First-principles data

Sb_Si-Oᵢ in zinc-blende SiGe [F-43m] (chemically ordered alloy, defect charge -1) was studied in r2SCAN (remark: such values missed their lab check; one k-point can split like atoms by about 0.3 eV), where its initial-state Ge 2p binding-energy shift from the perfect crystal (one atom 5.5 Å from the defect's centre) equals -0.33 eV and its initial-state Si 2p binding-energy shift from the perfect crystal (one atom 5.7 Å from the defect's centre) equals -0.32 eV.

Within r2SCAN, In_Ge-Liᵢ in Ge (at the experimental lattice parameters, charge state 0) (remark: such values missed their lab check; one k-point can split like atoms by about 0.3 eV) is found to have an initial-state Ge 2p binding-energy shift from the perfect crystal (mean over 3 atoms 2.4 Å from the defect's centre) of -0.32 eV, an initial-state Ge 2p binding-energy shift from the perfect crystal (mean over 3 atoms 3.3 Å from the defect's centre) of 0.09 eV, an initial-state Ge 2p binding-energy shift from the perfect crystal (one atom 3.8 Å from the defect's centre, the lower in value of 2 sorts there) of -0.42 eV, an initial-state Ge 2p binding-energy shift from the perfect crystal (mean over 3 atoms 3.8 Å from the defect's centre, the higher in value of 2 sorts there) of 0.14 eV, an initial-state Ge 2p binding-energy shift from the perfect crystal (one atom 4.2 Å from the defect's centre) of -0.05 eV and an initial-state Ge 2p binding-energy shift from the perfect crystal (mean over 3 atoms 5.0 Å from the defect's centre) of -0.08 eV.